Compound	Case	Theory	Remark	Result
Si(111) with one H on each top Si atom	etch step (*Si)GeBr3 + Br(g) → *Si• + GeBr4(g) (Br• breaking the last Ge-Si back bond, from the Ge side), 1.15 nm² surface cell	HSE06-D3(BJ)//r2SCAN+rVV10 with a ωB97M-V cluster correction	r2SCAN+rVV10 missed its lab check on barriers; a barrierless path may exist; semilocal DFT tends to lower or remove radicals' barriers; the saddle covers only a later part of the step; the saddle covers only part of the step	activation energy of the reverse reaction, measured from the adsorbed products 0.95 eV
hydroxylated (101) surface of α-cristobalite SiO2 with 4.9 single silanol groups nm⁻²	etch step F2(g) → F (near the surface, with no covalent bond to it) + F (on the site's own Si), with none of the surface's bonds parted, where F isn't free, but shares its unpaired electron with O, 2.1 Å away (the first reaction of F2 near the Si-O back bond of (*O)3SiF), 1.63 nm² surface cell	rev-vdW-DF2//r2SCAN+rVV10	r2SCAN+rVV10 missed its lab check on barriers; a lower path may exist; a spin crossing wasn't calculated; another bond may react more easily; its electronic state is in doubt	energy barrier for the back reaction 0.38 eV